DFT results

Compound	System	Method	Remark	Relative energy of the final state (zero = neutral passivated site alone + HCl gas) [eV]
near-interface Si dangling bond with two O and one Si back-bonds at SiO₂ on Si(110)	1.4 Å into the amorphous SiO2 from interface 1, total charge 0, reaction: Si-H + HCl → Si-Cl + H2	HISS	one path at one site in one model; the products have a lower arrangement; not checked against measurements	0.17